Computed values

LDA run on parallel bilayer of Bi2Se3 in AbCaB AbCaB stacking, sites lettered from the bottom, anions in capitals (remark: not checked against measurements) finished: theoretical E_g = 0.46 eV
r²SCAN+rVV10//rev-vdW-DF2 run on loss of O from cyclo[CH(O)CHCHCHCHCH](a) to yield C6H6(a) + O(a) on W(110) (remark: the same calculation in rev-vdW-DF2 missed its lab check) finished: activation energy from the adsorbed reactant = 0.26 eV
HSE06 run on ordered AlSb0.75As0.25 [P-43m, cubic], calcium on the aluminum site (Ca_Al), an ordered alloy (remark: not checked against measurements) finished: maximum stable charge state, q_max = 0.00 e, lowest stable charge state = -1 e
r²SCAN on r²SCAN+rVV10 geometries run on clean m-ZrO2(-111), surface Zr atom (bonded to 6 O, and to F of the adsorbate; 0.8 Å below the adsorbate-free surface's top heavy atom; one of 2 alike) beside intact adsorbed ClF3, coverage 0.75 per nm² (remark: at best metastable, as a reacted form is lower) finished: Zr Bader charge (ground state) = 2.65 e, net Bader charge of the core-ionized zirconium atom, core-hole charge included = 2.71 e, max–min spread in initial-state Zr 3d5/2 chemical shifts among like atoms = 0.33 eV
r2SCAN run on amorphous In-Ga-Zn oxide (In:Ga:Zn = 2:3:1), O atom (bonded to 1 In and 2 Zn; 3.14 Å from the defect) at an O vacancy (charge +2; the missing O was bonded to 2 In and 1 Ga; nearest metals In at 2.1 Å, In at 2.4 Å, Ga at 2.8 Å, Ga at 3.1 Å and Zn at 3.3 Å) (remark: not checked against measurements; a learned potential made the glass; includes a lasting rearrangement of the glass; without the cell's charged background, about 0.2 eV higher per unit of positive charge; with the core hole its sign may differ) finished: O 1s XPS binding energy shift (initial-state approximation) referenced to the mean of all O sites in the defect-free film = -0.13 eV, O 1s binding energy shift in the initial-state approximation, relative to the same atom without the defect = 0.17 eV
r²SCAN on HSE06 geometries run on disilicon dinitride oxide [Cmc21, orthorhombic], fluorine-phosphorus pair (F_O–P_Si), charge -1, spin 1/2, about C1 symmetry, nucleus: Si with 1 O at 1.64 Å and 3 N at 1.66 to 1.76 Å, 3.42 Å from the atom with the most spin, mean of 2 alike (remark: this charge is never the stable one; the isotropic part lacks core polarization) finished: Si-29 contact hyperfine constant = -31.6 MHz, anisotropic ²⁹Si hyperfine constant b (A∥ = a + 2b) = -3.00 MHz
PW6B95-D3(BJ)//ωB97X-D3(BJ) run on the reactant complex of the gas-phase oxidative addition RhCl(CO) + SiHCl3 → RhH(SiCl3)Cl(CO), triplet (remark: not checked against measurements) finished: enthalpy at 298 K with respect to the infinitely separated reactants = -43.0 kJ mol⁻¹
r²SCAN+rVV10 run on α-cristobalite SiO2(101) surface with 4.9 single silanol groups/nm², reaction O-SiHCl2* + N2O → O-SiCl2(OH)* + N2 (oxidant's insertion; following O-H* + SiHCl3 → O-SiHCl2* + HCl; the grafted Si is bonded to one O of the surface), 1.63 nm² cell (remark: not checked against measurements) finished: energy barrier relative to the adsorbed reactants = 2.05 eV, transition-state energy relative to the separated reactants = 1.78 eV, transition-state energy relative to the adsorbed products = 5.71 eV, maximum rise in energy from any state to a later one on the full reaction and desorption profile = 2.05 eV
ωB97M-V//ωB97X-D3(BJ) run on gas-phase dissociation MgCpPh⁻ → MgCp⁻ + Ph (remark: not checked against measurements) finished: dissociation energy at 0 K = 2.23 eV
RPBE on r²SCAN geometries run on ruthenium aluminide [Pm-3m, cubic], vacancy-mediated iridium diffusion, on Ru's site, paired with a vacancy of Ru (remark: the same calculation in r2SCAN missed its lab check) finished: activation energy for diffusion with a frozen-in vacancy concentration = 2.37 eV
r2SCAN run on Ti5Si3 [P63/mcm], Ar migration by the interstitial mechanism, at the highest saddle for diffusion along [001], Ar next to 3 Ti (remark: rough, from a coarse k-mesh) finished: V_rel = 21.2 Å3
ωB97M-V/C-PCM//B3LYP-D4 run on the aqueous cleavage of the Ge-Ge bond of Ge(GeH3)(OH)2-GeH3 (a cluster model of germanium) by HF2⁻, 6 further explicit waters, etchant at 1 mol/L, associative path (remark: this method missed its lab check; ωB97M-V's barriers for Ge and SiGe are far above those from measured etch rates) finished: ΔG‡(25 °C, largest rise from reactants or any earlier minimum) = 121.1 kJ mol⁻¹, log10 of the Eyring rate constant per bond (s⁻¹) at 25 °C and 1 M etchant = -8.4
transition-state theory with Eckart tunneling on r²SCAN-D4//ωB97X-D3(BJ) run on the gas-phase ligand exchange Sb(N(CH3)2)3 + AlH3 → SbH(N(CH3)2)2 + AlH2(N(CH3)2) (remark: not checked against measurements; in ωB97M-V at 300 °C it's limited by collisions, so only an upper bound; overstated, as the saddle lies below the reactants; the pair may be trapped as a complex) finished: log10 of the high-pressure-limit rate constant (cm³ molecule⁻¹ s⁻¹) at 100 °C = -9.4, log10 of the high-pressure-limit rate constant (cm³ molecule⁻¹ s⁻¹) at 200 °C = -9.3, log10 of the high-pressure-limit rate constant (cm³ molecule⁻¹ s⁻¹) at 300 °C = -9.3, log10 of the high-pressure-limit rate constant (cm³ molecule⁻¹ s⁻¹) at 400 °C = -9.2
r²SCAN + transition-state theory run on interstitial H in amorphous In2O3 (in cells of 150 atoms), 150-atom sample no. 5 (remark: a learned potential made the glass; the activation energy is too high, to judge by measurements on In-Ga-Zn oxides) finished: diffusion activation energy of the defect (charge state +1, 100–400 °C) = 1.18 eV, base-10 logarithm of the diffusivity prefactor D_0 in cm²/s in the +1 charge state, 100–400 °C = -1.1
HSE06 run on N_O in amorphous Ga-Zn oxide (Ga:Zn = 1:1), at an O site originally bonded to Ga at 1.85 Å, Ga at 1.86 Å, Ga at 1.87 Å, Fermi level at the conduction band minimum, against ½N2 and ½O2 (remark: a learned potential made the glass; not checked against measurements, and a related check on crystals missed; a single hole may be bound too weakly; one site in one model) finished: E^f (q = 0) = 4.79 eV
harmonic transition-state theory on optB88-vdW//rev-vdW-DF2 run on reaction AlI3* → AlI2* + I* on Al-terminated Al3Ta(110) precovered with 3.6 N(CH3)2 per nm², 1.4 nm² cell (remark: the same calculation in rev-vdW-DF2 missed its lab check on clean surfaces' barriers; the layer rearranges into a higher form than its reference, and a lower one may exist; it may split as it lands; no saddle, and the path may rise further; may be too fast, as any rise to the separated fragments isn't counted) finished: log10 k_fwd (s⁻¹) at 200 °C = 3.0, log10 k_fwd (s⁻¹) at 300 °C = 4.6, log10 k_fwd (s⁻¹) at 400 °C = 5.8
r²SCAN+rVV10 run on Hf(NEtMe)4 adsorbed on bare Al(111), coverage 0.69 per nm², intact finished: deformation energy of the surface = 0.60 eV, adsorbate distortion energy = 3.13 eV, E_int between the deformed adsorbate and surface = -5.23 eV, nonlocal correlation contribution to the adsorption energy (dispersion) = -0.98 eV
RPBE//r²SCAN+rVV10 run on pristine (010) facet of β-phase Ga2O3, etch step *Ga + *OH + HCl(g) → *Ga-Cl + H2O(g) (HCl turning OH into H2O; once the site has reacted with 1 HCl), 1.37 nm² cell (remark: not checked against measurements; includes a rearrangement after desorption; the surface is metastable, as it has a lower form) finished: desorption energy of the gas-phase product = 0.71 eV
rev-vdW-DF2 run on bare GaAs(110), band of the Ga-Cl stretch of Cl bonded to Ga (one mode per cell) at the reacting site after the step MoO2Cl2 → MoO2Cl* + Cl*, 1.4 nm² cell (remark: the product may have lower forms) finished: average bond length for the stretching mode = 2.208 angstrom
HSE06 ΔSCF on r²SCAN+rVV10 geometries run on a-HfO2 functionalized with OH at 6.7 groups/nm², C atom (in C8H24N4Ta; bonded to 3 H and N; one of 8 alike) of the adsorbed product of the step O-H* + Ta(NMe2)5 → O-Ta(NMe2)4* + HNMe2, coverage 0.84 per nm² (remark: its lab check passed, but had no case like this; one small patch, and a learned potential made the glass; the product may have lower forms) finished: BE(C 1s) relative to E_vac of the surface prior to adsorption (single-line experimental calibration) = 290.48 eV
HSE06 on r²SCAN geometries run on a-GaZnO (Ga:Zn = 2:1), O atom (bonded to 2 Ga and 1 Zn at 1.84 to 1.97 Å) (the lower in coupling of 2 such), defect-free, quenched sample 6 (remark: such values missed their lab check; a learned potential made the glass) finished: ¹⁷O quadrupole coupling C_Q (eQV_zz/h) = 5.28 MHz
rev-vdW-DF2 run on H-saturated Si0.5Ge0.5(100)-(2×1) with one H per dimerized surface atom, band of the antisymmetric deformation of CH3 bonded to C (mixed with the scissor of CH2 bonded to C and N; antisymmetric deformation of CH3 bonded to N; 8 modes per cell) at the reacting site after the step Si-H* + Hf(NEtMe)4 → Si-Hf(NEtMe)3* + HNEtMe, 1.2 nm² cell (remark: one random arrangement of the alloy; the product may have lower forms) finished: intensity-weighted centroid of the harmonic frequencies = 1434 cm^-1
r2SCAN run on a-GaZnO (Ga:Zn = 5:1), Ga atom (bonded to 4 O; 3.01 Å from the defect) at interstitial H (charge -1; as a hydroxyl; nearest metals Ga at 2.4 Å, Ga at 2.5 Å, Ga at 2.9 Å, Ga at 3.0 Å and Ga at 3.2 Å) (remark: such values missed their lab check; a learned potential made the glass; metals trap two of the electrons; includes a lasting rearrangement of the glass; the sign means little, as η is near 1) finished: gallium-71 quadrupolar coupling C_Q = -3.6 MHz, asymmetry parameter of the nuclear quadrupole interaction = 0.96
ωB97M-V/SMD//B3LYP-D4 run on the aqueous cleavage of the Ge-H bond of GeH3-H by water (helped by NH3), 3 further explicit waters, etchant at 1 mol/L, direct path with no adduct (remark: this method missed its lab check) finished: electronic energy of the reactant complex relative to the isolated reactants = -16.5 kJ mol⁻¹, electronic energy of the transition state relative to the separated reactants (Ge-O forms, Ge-H breaks and H transfer) = 116.3 kJ/mol, electronic energy change from the isolated reactants to the product complex = 2.3 kJ mol⁻¹
r2SCAN run on hexagonal lanthana, titanium on the lanthanum site (Ti_La), net spin 1 μB at charge +2 and 0 μB at charge +1 (remark: one charge would lose its carrier to a band; from an extrapolated curve; such values missed their lab check) finished: structural relaxation energy of the q = +2 state from the atomic positions of the q = +1 state = 0.70 eV, HR factor, q = +2, starting at the q = +1 geometry = 28
r²SCAN ΔSCF on r²SCAN+rVV10 geometries run on clean α-Al2O3(0001) surface, N atom (bonded to 2 C and Ta; one of 3 alike) of intact adsorbed Ta(NMe2)5, coverage 0.73 per nm² (remark: not checked against measurements; partly dissociated, with a bond stretched by over 18%; at best metastable, as a reacted form is lower) finished: N 1s core-level shift vs. N bonded to 2 C and Ta in gas-phase Ta(NMe2)5, averaged over 5 such atoms = 0.81 eV, initial-state term of the N 1s BE shift, ref. N bonded to 2 C and Ta in gaseous Ta(NMe2)5 (average of 5 such atoms) = 1.64 eV, core-hole screening contribution to the nitrogen 1s shift relative to N bonded to 2 C and Ta in gaseous Ta(NMe2)5, mean of 5 such atoms = -0.83 eV
r²SCAN+rVV10 run on α-AlF3(01-12) with an added AlF3 monomer, reaction Al* + 3 F* + H2O(g) → AlF2(OH)(g) + HF(g) at the added Al atom (originally bonded to 5 F), 1.92 nm² cell (remark: this method missed its lab check on which materials etch) finished: overall reaction energy per atom removed = 3.96 eV
HSE06 run on Ga7AlAs8 [F-43m], Cu on Ga's site, an ordered alloy, on the 4a site with 4 As neighbours at a mean 2.46 Å finished: shortest Cu–As bond length, q = 0 = 2.36 angstrom, Δr(Cu) from the lattice site, q = 0 = 0.01 angstrom, shortest Cu–As bond length, q = -1 = 2.37 angstrom, Δr(Cu) from the lattice site, q = -1 = 0.03 angstrom, shortest Cu–As bond length, q = -2 = 2.36 angstrom, Δr(Cu) from the lattice site, q = -2 = 0.01 angstrom
rev-vdW-DF2//r²SCAN+rVV10 run on diamond(100)-(2×1), with one H on each dimer atom, after replacing 4.0 H per nm² by F, reaction H(surface) + 1/2 F2(g) → F(surface) + 1/2 H2(g), 1.01 nm² cell (remark: r2SCAN+rVV10 missed its lab check on metals) finished: ΔE_r averaged over coverage from 0 to this value = -2.07 eV
r²SCAN with HSE06 band edges run on YAG (Y3Al5O12) [Ia-3d], Co on Al's site, on the 16a site with 6 O neighbours at a mean 1.92 Å, in the growth that favours it most, with chemical potentials relative to the elements of -1.77 eV for Co and -6.84 eV for Al (remark: not checked against measurements) finished: E_form at the VBM (q = +1) = -1.34 eV, E_form at the VBM (q = -1) = 3.99 eV, E_form at the VBM (q = -2) = 10.13 eV, energy of defect formation with the Fermi level at the gap centre = 0.40 eV
r²SCAN+rVV10 run on nonpolar orthorhombic Pbcn polymorph of Hf0.5Zr0.5O2 in which Al occupies 6.25% of the metal positions and Cl occupies 3.12% of the anion positions, stress-free, one quasi-random Hf15Zr15Al2O62Cl2 cell (remark: not checked against measurements) finished: theoretical E_g (counting any defect levels) = 4.86 eV
r²SCAN on HSE06 geometries run on tetragonal rutile stannic oxide, carbon on the oxygen site (C_O), charge +3, spin 1/2, about C1 symmetry, nucleus: O with 1 C at 1.37 Å and 2 Sn at 2.12 to 2.17 Å, 1.37 Å from the atom with the most spin (remark: this charge is never the stable one; a lower, rearranged state exists) finished: quadrupolar coupling constant χ of oxygen-17 = -6.98 MHz, site spin magnetisation (Voronoi-cell integration) = 0.150 electrons